First-principles data

Calculations on BaEuAl8 [Cmmm] with MACE-MPA-0 (machine-learned potential) (remark: without LO-TO splitting) yield a highest zone-center phonon frequency of 346 cm-1.
With Stillinger-Weber (force field), we obtain for CdHgSTe [P3m1] (under biaxial strain of -0.5% in the (0001) plane) (remark: without LO-TO splitting) a highest zone-center phonon frequency of 331 cm-1.